DFT results

Within PBEsol, SmMnSi in P4/nmm is found to have a cell volume per atom of 18.4 Å³ per atom. Mn$_{\mathrm{Ni}}$ in Zr$_2$NiAl$_8$ in P4/mmm (1/4 substitution) was studied in HSE06 (remark: doubtful), where its substitution energy E$_{sub}$ equals 2.56 eV. Mn substituting for Ni (site 3 of 4) in Ca3Ni8In in R3m (4.17% Mn) was studied in PBEsol, where its electronic DOS in a window of about ±0.4 eV centered on the Fermi energy equals 0.833 states/eV per atom, its spin polarization P close to the Fermi level equals -3.46 %, its total spin moment m$_s$ of the cell equals 4.052 Bohr magnetons and its maximum atom-resolved spin moment equals 3.127 Bohr magnetons. EuMgBi$_2$ in Fmmm was studied in HSE06, where its net magnetization equals 1.75 μB per atom. Within HSE06, the (11-20) surface of Zr2SbP in P63/mmc (3.8 Å film) is found to have an electronic DOS in a window of about ±0.2 eV centered on the Fermi energy of 0.331 states/eV per atom. The (100) facet of AgSbS in Pnma (18.5 Å thick) was studied in PBEsol, where its ionization potential equals 4.61 eV. YFeGe2 in R-3m was studied in HSE06 (remark: not the ground state; doubtful: it includes the strain energy of another functional's geometry), where its enthalpy of formation equals -0.36 eV per atom. Within HSE06, Vac$_{\mathrm{O}}^{0}$ (site 2 of 2) in Y$_2$MnSnO$_6$ in R3 (40-atom supercell) is found to have a computed largest energy gap near the Fermi level of 2.653 eV, a computed gap between the highest occupied and lowest unoccupied levels of 2.653 eV, a total spin moment m$_s$ of the cell of 20 Bohr magnetons and a maximum atom-resolved spin moment of 4.562 Bohr magnetons. Within HSE06, Hg$_{\mathrm{Cd}}$ (site 4 of 4) in Cd$_2$ZnS$_2$Se in P1 (1/8 substitution) is found to have a computed largest energy gap near the Fermi level of 1.669 eV and a computed gap between the highest occupied and lowest unoccupied levels of 1.669 eV. Within r2SCAN, Mn$_{\mathrm{Ni}}$ (site 3 of 7) in IrNi$_7$GeSi$_7$ in Pm (7.14% Mn substitution) is found to have a unit-cell edge length a of 5.208 Å, a lattice parameter b of 3.345 Å, a lattice parameter c of 11.48 Å, a mean distance between the dopant and its 10 nearest neighbours of 2.533 Å and a change in cell volume per atom of 0.716 %. TiNbRuAl$_5$ in P4/mmm was studied in SOGGA, where its cell volume per atom equals 15.1 Å³ per atom. Within LDA, a (11-20) film of Pt7Ni2 (about 7 Å thick ({211} on the underlying cubic axes), with Au for the outermost Pt) is found to have an E$_{vac}$ − E$_F$ of 5.58 eV. Within LDA, the (110) facet of Tl$_4$ZrTe$_4$ in C2/m (16.2 Å thick) is found to have an E$_{vac}$ − E$_{CBM}$ of 3.96 eV. The (100) facet of Ti$_5$In$_2$Bi in I4/mmm (4.2 Å thick) was studied in r2SCAN, where its E$_{vac}$ − E$_F$ equals 4.06 eV. Within PBEsol, LaAlSiO5 in C2/c (remark: doubtful: two programs disagree under PBEsol) is found to have a conduction-band effective mass of 0.63 mₑ. Y$_6$CuSe$_3$S$_2$ in C2/m was studied in HSE06 (remark: doubtful: it includes the strain energy of another functional's geometry), where its enthalpy of formation equals -1.80 eV per atom.